Co4MnO8 (P21/c) | r2SCAN | volume per atom 9 Å3/atom
YNiNbO5 (Imm2) | r²SCAN+U | volume per atom 15 Å3/atom
FeAuSi2 (Cc) | r2SCAN | volume per atom 14 Å3/atom
CoSi2Bi (P21/m) | r²SCAN+rVV10 | volume per atom 18 Å3/atom
Fe2VO5 (C2/c) | HSE06 | volume per atom 12 Å3/atom
V4Si (P213) | r2SCAN | volume per atom 13 Å3/atom
TiCoZnSb2 (I4/mmm) | r²SCAN+rVV10 | volume per atom 20 Å3/atom
Mo3GaC2 (Pmm2) | r2SCAN | volume per atom 12 Å3/atom
Na4CdFe2SnO8 (C2/m) | r2SCAN | volume per atom 11 Å3/atom
Ta4Si (Pbcm) | r2SCAN | volume per atom 17 Å3/atom
IrMo3Te5 (P-1) | r²SCAN+rVV10 | volume per atom 27 Å3/atom
CaSn2P2 (P-3m1) | r2SCAN | volume per atom 26 Å3/atom
KYO2 (R-3m) | r²SCAN+rVV10 | volume per atom 16 Å3/atom
thiospinel MgCr2S4 | r2SCAN | volume per atom 19 Å3/atom
Cu2FeAlO4 (R-3m) | r²SCANh | volume per atom 11 Å3/atom
CoAu2Mo2Te5 (R-3m) | r²SCAN+rVV10 | volume per atom 24 Å3/atom